Calculated properties

At the dielectric-dependent PBE0 level, the Sc₀.₈Ga₀.₂O₁.₅/GaN insulator-semiconductor interface (remark: a learned potential made the glass) shows a theoretical insulator bandgap E_g of 5.776 eV. According to dielectric-dependent PBE0, the TiₓSi₁₋ₓO₂ (x = 0.6)/GaN insulator-semiconductor interface (remark: a learned potential made the glass) has a theoretical insulator bandgap E_g of 6.119 eV. At the dielectric-dependent PBE0 level, the Y₀.₇Ca₀.₃O₁.₃₅/GaN insulator-semiconductor interface (remark: a learned potential made the glass) shows a theoretical insulator bandgap E_g of 5.536 eV. According to dielectric-dependent PBE0, the La₀.₅Y₀.₅O₀.₉₁N₀.₃₉/GaN insulator-semiconductor interface (remark: a learned potential made the glass) has a theoretical insulator bandgap E_g of 3.158 eV. At the dielectric-dependent PBE0 level, amorphous Ho0.9Zr0.1O1.55 on 4H-SiC (remark: a learned potential made the glass; 4f levels left out) shows a theoretical insulator bandgap E_g of 5.720 eV. At the dielectric-dependent PBE0 level, the Sc₂O₃/InP insulator-semiconductor interface (remark: a learned potential made the glass; this method failed its lab check) shows a theoretical insulator bandgap E_g of 5.777 eV. At the dielectric-dependent PBE0 level, the Hf₀.₆Ga₀.₄O₁.₈/Si insulator-semiconductor interface (remark: a learned potential made the glass; this method failed its lab check) shows a theoretical insulator bandgap E_g of 5.776 eV. According to dielectric-dependent PBE0, amorphous Al0.6Hf0.4O1.7 on GaN (remark: a learned potential made the glass) has a theoretical insulator bandgap E_g of 6.812 eV. According to dielectric-dependent PBE0, the Mg₂Sc₂O₅/GaN insulator-semiconductor interface (remark: a learned potential made the glass) has a theoretical insulator bandgap E_g of 5.770 eV. At the dielectric-dependent PBE0 level, the Hf₀.₉Sc₀.₁O₁.₉₅/GaP insulator-semiconductor interface (remark: a learned potential made the glass; this method failed its lab check) shows a theoretical insulator bandgap E_g of 6.061 eV. According to dielectric-dependent PBE0, the Lu₂O₃/InGaSb₂ insulator-semiconductor interface (remark: a learned potential made the glass; this method failed its lab check) has a theoretical insulator bandgap E_g of 5.494 eV. According to dielectric-dependent PBE0, amorphous Y0.6P0.4O1.9 on GaN (remark: a learned potential made the glass) has a theoretical insulator bandgap E_g of 7.456 eV. According to dielectric-dependent PBE0, amorphous BaTiO3 on 4H-SiC (remark: a learned potential made the glass) has a theoretical insulator bandgap E_g of 5.889 eV. At the dielectric-dependent PBE0 level, the Al₀.₉Sr₀.₁O₁.₄₅/Si insulator-semiconductor interface (remark: a learned potential made the glass; this method failed its lab check) shows a theoretical insulator bandgap E_g of 7.158 eV. At the dielectric-dependent PBE0 level, the MgO₀.₈₆N₀.₁/GaN insulator-semiconductor interface (remark: a learned potential made the glass) shows a theoretical insulator bandgap E_g of 4.184 eV. At the dielectric-dependent PBE0 level, amorphous Ta0.7Y0.3O2.2 on GaN (remark: a learned potential made the glass) shows a theoretical insulator bandgap E_g of 5.853 eV.